{"formula": "chalcopyrite silver gallium telluride", "xc": "SevenNet-l3i5 (machine-learned potential)", "VRH shear modulus G [GPa]": 12.82, "Young's modulus E in the Hill approximation [GPa]": 34.58, "single-crystal elastic constant C11 [GPa]": 49.99, "single-crystal elastic constant C12 [GPa]": 32.32, "single-crystal elastic constant C13 [GPa]": 32.89, "single-crystal elastic constant C33 [GPa]": 47.51}